First-principles data

Ge5C7 in Cm, at p = 4 GPa; DFT (r2SCAN); mean density of states in a window of roughly ±0.4 eV centred on EF: 0.129 states/eV per atom
HfMoN2 in P-3m1; DFT (r2SCAN); mean density of states in a window of roughly ±0.2 eV centred on EF: 0.311 states/eV per atom